Calculated properties

vdW-DF-cx run on Ti8Fe2ZnCd (I4/mmm), +0.75% uniaxial strain along [001] finished: average DOS within approximately ±0.4 eV of the Fermi level = 0.835 states/eV per atom
PBEsol+D3(BJ) run on Zn4CdO5 (C2/m) (remark: doubtful: it includes the strain energy of another functional's geometry) finished: formation energy per atom = -1.3 eV/atom
r2SCAN meta-GGA run on Al2Ga3Sb2As3 (Cm) (remark: doubtful) finished: ⟨ε∞⟩ = 11.31, n_avg (long-wavelength limit, mean over directions) = 3.364
HSE06 hybrid DFT run on NaLa2TaO6 (P21/c), -0.8% biaxial strain in the (010) plane finished: calculated direct band gap = 5.880 eV, strain energy = 0.922 meV per atom, average in-plane normal stress (+ tensile, − compressive) = -1.348 GPa
DFT-LDA run on AsSbSeTe2 (C2/m) (remark: doubtful: the gap is so narrow that the bands may be crossed or inverted) finished: calculated direct band gap = 0.200 eV
optB86b-vdW run on Rb2Sb2STe2Se (P1) (remark: doubtful: it includes the strain energy of another functional's geometry) finished: formation energy per atom = -0.6 eV/atom
DFT (PBEsol) run on AlInP2 (P3m1), +1.5% (0001) biaxial strain (remark: without LO-TO splitting) finished: highest phonon wavenumber at q = 0 (without LO–TO splitting) = 405 cm^-1
HSE06 hybrid DFT run on PtPdMg2Ca (Cmcm) finished: cell volume per atom = 21 Å³ per atom
DFT-LDA run on Sn4Ni3 (C2/m), under an applied pressure of 5 GPa finished: calculated band gap = 0.0 eV; vs observed: Sn4Ni3 (C2/m) at ambient pressure: band gap 0 eV (metallic, no gap)
PET-OMat-S (machine-learned potential) run on Ga4Pd4NbZr3 (Cm) finished: Voigt–Reuss–Hill shear modulus = 36.48 GPa, E_VRH = 100.3 GPa, largest normal-mode wavenumber at the simulation cell's Brillouin-zone center = 228.4 cm^-1, ΔH_mix relative to NbPdGa (I4mm) and ZrPdGa (I4mm) = 6.243 meV per atom, isotropic Poisson ratio (VRH) = 0.374, longitudinal sound speed in the polycrystalline material = 4.566 km s⁻¹
DFT (PBEsol) run on SnGe2STe2 (P3m1) finished: C13 = 28.44 GPa, C33 = 54.02 GPa, C44 = 38.11 GPa, isotropic Poisson ratio (VRH) = 0.227, longitudinal sound speed in the polycrystalline material = 3.748 km s⁻¹, isotropic aggregate VS = 2.228 km s⁻¹
DFT-LDA run on Re4S3Se5 (P3m1) finished: calculated band gap = 0.0 eV
DFT (PBEsol) run on TiGe (P63/mmc) finished: formation energy per atom = -0.5 eV/atom
r2SCAN meta-GGA run on Na5KH4F2 (Cm) finished: average electron effective mass = 0.57 m0
MS0 run on TaCuIr2 (Fm-3m) finished: average DOS within approximately ±0.2 eV of the Fermi level = 0.187 states/eV per atom, average vF = 4.258 10⁵ m/s
r2SCAN meta-GGA run on CuAgHf2 (P4/mmm) finished: cell volume per atom = 18 Å³ per atom
r2SCAN meta-GGA run on Ga8As7Sb (P-4m2) finished: formation energy per atom = -0.4 eV/atom
DFT-LDA run on MoSeTe (Pm) (remark: doubtful) finished: average electron effective mass = 0.67 m0
r2SCAN meta-GGA run on LaMgGa2Al (I-4m2) finished: cell volume per atom = 21 Å³ per atom
LAK run on SiGe (Pmma) finished: formation energy per atom = 0.0 eV/atom
r2SCAN meta-GGA run on Mg2C3 (Pnnm), -3.6% biaxial strain in the (001) plane finished: strain energy = 20.46 meV per atom, average in-plane normal stress (+ tensile, − compressive) = -7.107 GPa
r2SCAN meta-GGA run on TiWV2 (Fm-3m), under an applied pressure of 3 GPa (remark: without LO-TO splitting) finished: highest phonon wavenumber at q = 0 (without LO–TO splitting) = 262 cm^-1
MS2 run on AgAuI2 (P63/mmc) (remark: doubtful: it includes the strain energy of another functional's geometry) finished: formation energy per atom = 0.0 eV/atom
GFN1-xTB (tight binding) run on GaAg8 (I4/mmm) finished: B0 = 98 GPa